Computed values

We ran r2SCAN meta-GGA on a Ga atom (bonded to 5 O; 2.75 Å from the defect) at interstitial H (charge +1; as a hydroxyl; nearest metals Ga at 2.3 Å, Ga at 2.6 Å, Ga at 2.7 Å, Ga at 2.7 Å and Ga at 2.9 Å) in amorphous Ga2O3 (remark: not checked against measurements; a learned potential made the glass; without the cell's charged background, about 0.2 eV higher per unit of positive charge; with the core hole its sign may differ) and found that its Ga 1s binding energy shift in the initial-state approximation, relative to the Ga mean in the pristine film is -0.15 eV and its change in the atom's initial-state Ga 1s binding energy on introducing the defect is 0.12 eV.
When a Ga atom (bonded to 4 O; to 5 O without the defect; 2.29 Å from the defect) at an O vacancy holding one H (charge -1; as H on metal; the missing O was bonded to 2 Ga and 2 Zn; nearest metals Ga at 1.7 Å, Zn at 2.1 Å, Ga at 2.3 Å, Zn at 2.4 Å and Zn at 2.8 Å) in amorphous gallium zinc oxide with an atomic Ga:Zn ratio of 1:1 is calculated with r2SCAN meta-GGA (remark: not checked against measurements; a learned potential made the glass; it may ionize in a larger cell; metals trap two of the electrons; without the cell's charged background, about 0.2 eV higher per unit of positive charge; with the core hole its sign may differ), the Ga 1s binding energy shift in the initial-state approximation, relative to the Ga mean in the pristine film is -0.29 eV and the change in the atom's initial-state Ga 1s binding energy on introducing the defect is 0.05 eV.
When a Ga atom (bonded to 4 O; 3.70 Å from the defect) at interstitial H (charge -1; as H on metal; nearest metals Zn at 1.6 Å, Ga at 1.9 Å, Ga at 2.9 Å, Ga at 2.9 Å and Ga at 3.0 Å) in amorphous gallium zinc oxide with an atomic Ga:Zn ratio of 2:1 is calculated with r2SCAN meta-GGA (remark: not checked against measurements; a learned potential made the glass; usually not the lowest form at this charge; without the cell's charged background, about 0.2 eV higher per unit of positive charge; with the core hole its sign may differ), the Ga 1s binding energy shift in the initial-state approximation, relative to the Ga mean in the pristine film is -0.22 eV and the change in the atom's initial-state Ga 1s binding energy on introducing the defect is -0.09 eV.
When a Ga atom (bonded to 4 O; 3.71 Å from the defect) at an O vacancy (charge +2; the missing O was bonded to 1 In, 1 Ga and 1 Zn; nearest metals Zn at 2.3 Å, In at 2.4 Å, Ga at 2.6 Å, In at 3.0 Å and In at 3.2 Å) in amorphous phase of In-Ga-Zn-O with 2:3:1 cation stoichiometry is calculated with r2SCAN meta-GGA (remark: not checked against measurements; a learned potential made the glass; includes a lasting rearrangement of the glass; without the cell's charged background, about 0.2 eV higher per unit of positive charge; with the core hole its sign may differ), the Ga 1s binding energy shift in the initial-state approximation, relative to the Ga mean in the pristine film is -0.14 eV and the change in the atom's initial-state Ga 1s binding energy on introducing the defect is -0.06 eV.
When a Ga atom (bonded to 4 O; 2.61 Å from the defect) at interstitial H (charge +1; as a hydroxyl; nearest metals Ga at 2.5 Å, In at 2.6 Å, Ga at 2.6 Å, Ga at 2.7 Å and In at 2.8 Å) in amorphous indium gallium oxide with an atomic In:Ga ratio of 1:1 is calculated with r2SCAN meta-GGA (remark: not checked against measurements; a learned potential made the glass; includes a lasting rearrangement of the glass; without the cell's charged background, about 0.2 eV higher per unit of positive charge; with the core hole its sign may differ), the Ga 1s binding energy shift in the initial-state approximation, relative to the Ga mean in the pristine film is -0.02 eV and the change in the atom's initial-state Ga 1s binding energy on introducing the defect is 0.08 eV.
We ran r2SCAN meta-GGA on a Ga atom (bonded to 4 O; 3.87 Å from the defect) (the higher in shift of 2 such) at an O vacancy (charge +2; the missing O was bonded to 3 Ga; nearest metals Ga at 1.8 Å, Ga at 1.9 Å, Ga at 3.3 Å, Ga at 3.5 Å and Ga at 3.6 Å) in amorphous indium gallium oxide with an atomic In:Ga ratio of 1:5 (remark: not checked against measurements; a learned potential made the glass; includes a lasting rearrangement of the glass; without the cell's charged background, about 0.2 eV higher per unit of positive charge; with the core hole its sign may differ) and found that its Ga 1s binding energy shift in the initial-state approximation, relative to the Ga mean in the pristine film is 0.72 eV and its change in the atom's initial-state Ga 1s binding energy on introducing the defect is 0.79 eV.
We ran r2SCAN meta-GGA on a Ga atom (bonded to 4 O; 3.35 Å from the defect) (the higher in shift of 2 such) at interstitial H (charge -1; as H on metal; nearest metals Ga at 1.8 Å, In at 1.9 Å, Ga at 3.1 Å, Ga at 3.3 Å and Ga at 3.3 Å) in amorphous In-Ga-Zn oxide (In:Ga:Zn = 1:3:2) (remark: not checked against measurements; a learned potential made the glass; usually not the lowest form at this charge; includes a lasting rearrangement of the glass; without the cell's charged background, about 0.2 eV higher per unit of positive charge; with the core hole its sign may differ) and found that its Ga 1s binding energy shift in the initial-state approximation, relative to the Ga mean in the pristine film is 0.21 eV and its change in the atom's initial-state Ga 1s binding energy on introducing the defect is -0.06 eV.
When a Ga atom (bonded to 4 O; 2.48 Å from the defect) at an O vacancy (charge +2; the missing O was bonded to 3 Ga and 1 Zn; nearest metals Zn at 2.3 Å, Ga at 2.4 Å, Ga at 2.5 Å, Ga at 2.6 Å and Ga at 3.2 Å) in amorphous gallium zinc oxide with an atomic Ga:Zn ratio of 5:1 is calculated with r2SCAN meta-GGA (remark: not checked against measurements; a learned potential made the glass; includes a lasting rearrangement of the glass; without the cell's charged background, about 0.2 eV higher per unit of positive charge; with the core hole its sign may differ), the Ga 1s binding energy shift in the initial-state approximation, relative to the Ga mean in the pristine film is 0.42 eV and the change in the atom's initial-state Ga 1s binding energy on introducing the defect is 0.07 eV.
When a Ga atom (bonded to 5 O; 2.51 Å from the defect) at interstitial H (charge +1; as a hydroxyl; nearest metals Ga at 2.5 Å, In at 2.5 Å, Ga at 2.8 Å, Zn at 2.9 Å and In at 2.9 Å) in amorphous In-Ga-Zn oxide (In:Ga:Zn = 2:1:3) is calculated with r2SCAN meta-GGA (remark: not checked against measurements; a learned potential made the glass; without the cell's charged background, about 0.2 eV higher per unit of positive charge; with the core hole its sign may differ), the Ga 1s binding energy shift in the initial-state approximation, relative to the Ga mean in the pristine film is 0.14 eV and the change in the atom's initial-state Ga 1s binding energy on introducing the defect is 0.03 eV.
When a Ga atom (bonded to 4 O; 3.54 Å from the defect) at interstitial H (charge +1; as a hydroxyl; nearest metals Ga at 2.3 Å, In at 2.5 Å, Zn at 2.5 Å, In at 2.8 Å and In at 3.4 Å) in glassy InGaZnO4 is calculated with r2SCAN meta-GGA (remark: not checked against measurements; a learned potential made the glass; includes a lasting rearrangement of the glass; without the cell's charged background, about 0.2 eV higher per unit of positive charge; with the core hole its sign may differ), the Ga 1s binding energy shift in the initial-state approximation, relative to the Ga mean in the pristine film is -0.03 eV and the change in the atom's initial-state Ga 1s binding energy on introducing the defect is -0.11 eV.